First-principles data

formula  symmetry  system  theory  remark  formation energy [eV]
N2H3I3  P21/m  neutral I vacancy (site 2 of 3), 32-atom cell, from the pure elements  r2SCAN+D3(BJ)  -  1.08
Cu5ZnO8  F-43m  neutral Cu vacancy (4-fold site), 28-atom cell, from the pure elements  r2SCAN+D4  doubtful: it includes the strain energy of another functional's geometry  3.33
AlCoCe3S7  P63  F_i^×, pure-element reservoirs, 24-atom supercell  PBEsol  -  -2.17
In4ZnCdO8  C2/m  Li_i^×, pure-element reservoirs, 28-atom supercell  r2SCAN+D4  -  -0.84